At the HSE06 level, BaSrHfS4 (space group Cmmm) (+0.5% biaxial strain in the (001) plane) shows a theoretical band gap of 1.5 eV.

According to HSE06, PbAg2SnS4 (space group I222) has a theoretical band gap of 1.6 eV.

According to PBEsol, CsZnBi (space group P4/nmm) has a theoretical band gap of 0.0 eV.

According to HSE06, LaAlRu2O6 (space group R3) has a theoretical band gap of 1.4 eV.

According to PBEsol+DMFT, V6AlSn (space group Pm-3) has a theoretical band gap of 0.0 eV.

At the HSE06 level, Ni5In2 (space group Cccm) (under biaxial strain of -3% in the (001) plane) shows a theoretical band gap of 0.0 eV.

At the SCAN+rVV10 level, NpAl3 (space group Pm-3m) (under uniaxial strain of +4.5% in the [110] direction) (remark: not the ground state) shows a theoretical band gap of 0.0 eV.

According to HSE06, HgCd3Se2Te2 (space group P3m1) has a theoretical band gap of 0.5 eV.